compound & symmetry & case & functional & mean transverse strain [%] \\
\hline
CuPt-ordered Ga$_2$PAs & R3m, no. 160 & +2.4% [0001] uniaxial strain & GGA-PBE & -0.379 \\